{"formula": "TiVO4", "sg": "Cm", "xc": "r²SCAN+U", "V quadrupolar coupling constant CQ (absolute value) [MHz]": 7.85, "highest pure quadrupole resonance frequency of vanadium [MHz]": 1.68}